First-principles data

compound  space group  case  theory  remark  isotropic ²⁷Al HFCC [MHz]  b(²⁷Al) = (A∥ − A_iso)/2 [MHz]
α-aluminium oxide  R-3c  Ca_Al-Ga_Al complex, charge 0, spin 1/2, about C1 symmetry, nucleus: Al with 6 O at 1.81 to 2.03 Å, 2.0 Å from the atom with the most spin  PBEsol on HSE06 geometries  the isotropic part lacks core polarization  -11.9  -0.54